Simulation summary

- Au2ClF3 (C2, monoclinic), C2 chemical order, 38% hetero-pairs: rVV10 ΔE relative to the C2 ordered structure (50% unlike pairs) 4.791 meV atom⁻¹
- ordered CuBS1.5Se0.5 (P1, triclinic): vdW-DF3-opt2 (remark: doubtful: it includes the strain energy of another functional's geometry) ΔE relative to the C2 ordered structure (50% unlike pairs) 3.265 meV atom⁻¹
- ordered HgGeP0.5As1.5 (Pc, monoclinic): HSE (remark: doubtful: it includes the strain energy of another functional's geometry) ΔE relative to the C2 ordered structure (50% unlike pairs) 0.968 meV atom⁻¹
- ordered CuBS0.5Se1.5 (C2, monoclinic), C2 chemical order, 42% hetero-pairs: GGA-PBEsol (remark: doubtful: it relaxed to a cell whose proportions differ from the given one's by over 8%) ΔE relative to the C2 ordered structure (50% unlike pairs) 6.888 meV atom⁻¹, orientationally averaged effective hole mass (harmonic average) 0.407 m0
- ordered AgBS0.5Se1.5 (P1, triclinic), P1 chemical order, 42% hetero-pairs: GGA-PBEsol ΔE relative to the C2 ordered structure (50% unlike pairs) 2.423 meV atom⁻¹